DFT results

Task: estimate the rev-vdW-DF2 result for 3-atom Fe nucleus on H-terminated Si(111) (1 H per top Si) (best structure found, including reacted configurations) (remark: the same calculation in r2SCAN+rVV10 missed its lab check; it reacts with the surface, and a lower structure may well be missing).
Answer: binding energy per atom relative to isolated adatoms (positive = bound) 0.35 eV, E_form per atom (vs. bulk metal) 1.89 eV and average energy per atom needed to remove all atoms of the cluster from the surface to vacuum as free atoms 3.14 eV

Task: estimate the HSE06 (partly with r²SCAN force constants) + T-matrix and Boltzmann transport result for Mn on C's site in 4H-SiC (P63mc) (4H polytype, quasi-cubic (k) C site, charge +2, 3 unpaired electrons, Mn relaxed off the site, like an interstitial beside a vacancy, no free-carrier scattering, 1e20 defects/cm³) (remark: the same calculation in r2SCAN missed its lab check on dopants that give free carriers; leaves out scattering by the defect's spin or reorientation; from a small supercell, whose images affect the defect strongly).
Answer: mean phonon-defect scattering rate at 2 THz (mass perturbation only) 0.18 ns⁻¹, mean phonon-defect scattering rate at 3 THz (mass perturbation only) 1.1 ns⁻¹, mean phonon-defect scattering rate at 4 THz (mass perturbation only) 4.5 ns⁻¹, mean phonon-defect scattering rate at 6 THz (mass perturbation only) 57 ns⁻¹, mean phonon-defect scattering rate at 8 THz (mass perturbation only) 120 ns⁻¹ and mean phonon-defect scattering rate at 12 THz (mass perturbation only) 48 ns⁻¹